Simulation summary

| compound | space group | system | method | result |
|---|---|---|---|---|
| epsilon-Co3N | - | +1.5% [0001] uniaxial strain, lateral dimensions fixed | rMGGAC | density of states within about 0.2 eV of the Fermi level 0.656 states/eV per atom; spin polarisation near the Fermi level -2.72 %; largest spin moment on one atom 1.628 μB |
| NaAuS2 | Pmmm | - | DFT (PBEsol) | formation energy -0.4 eV/atom |
| CdGeTeO6 | P312 | - | SevenNet-l3i5+D3(BJ) (machine-learned potential) | formation energy -1.4 eV/atom |
| FrCs2I3Cl6 | C2/m | - | r2SCAN meta-GGA | volume 37 Å³/atom |
| Mg2HgSeTe2 | P1 | - | HSE06 hybrid DFT | lattice constant a 14.84 Å; lattice constant b 4.498 Å; lattice constant c 6.305 Å; density 5.086 g/cm³; mean distance to the nearest neighbour 2.677 Å; mean distance from Mg to its 4 nearest neighbours 2.721 Å |
| ZrMoV4 | F-43m | - | HSE06 hybrid DFT | formation energy 0.0 eV/atom |
| Ga3P3Te4Se2 | P-1 | - | DFT-LDA | density of states within about 0.4 eV of the Fermi level 0.351 states/eV per atom |
| Fr2AsOCl4F | I4mm | -0.8% [001] uniaxial strain | r²SCAN+SOC | calculated smallest direct gap 2.335 eV |